DFT results

The reaction HfH3* + F* + H2(g) → HfH4* + HF(g) at a top Hf atom (originally bonded to 6 F; already out on the surface, 6.3 Å from its lattice site) on fluorinated monoclinic HfO2(-111), with 18.3 F per nm² (in a rebuilt form of the surface, 1.31 nm² cell) was studied in RPBE//r2SCAN+rVV10 (remark: not checked against measurements; includes a rearrangement of the surface; the last uptake includes an O atom's return to its site; the surface has many rebuilt forms, and lower ones may exist; the surface is metastable, as it has a lower form), where its ligand uptake energy (negative = exothermic) equals 1.22 eV.

Within r2SCAN+rVV10, the reaction Sc(C2H5)2* + F* + C2H6(g) → Sc(C2H5)3* + HF(g) at a top Sc atom (originally bonded to 5 F) on fivefold site on the (100) surface of ScF3 (simulation cell with a 1.62 nm² cross-section parallel to the surface) (remark: not checked against measurements; includes a rearrangement of the surface) is found to have a ligand uptake energy (negative = exothermic) of 3.17 eV.